Simulation summary

compound; system; theory; remark; initial-state O 1s core-level shift (CLS) from the mean O binding energy in the defect-free film [eV]; O 1s BE shift (initial state only, same atom, defective minus pristine) [eV]
amorphous Ga-Zn oxide (Ga:Zn = 1:5); "O atom (neighbours Zn at 1.90 Å (which has 4 O), Zn at 1.91 Å (4 O), Zn at 1.93 Å (4 O); 2.64 Å from the defect) at interstitial H (charge -1; as H on metal; nearest metals Zn at 1.6 Å, Zn at 1.7 Å, Zn at 2.2 Å, Zn at 2.8 Å and Zn at 3.2 Å)"; r2SCAN; "not checked against measurements; a learned potential made the glass; usually not the lowest form at this charge; includes a lasting rearrangement of the glass; without the cell's charged background, about 0.2 eV higher per unit of positive charge; with the core hole its sign may differ"; -0.68; -1.08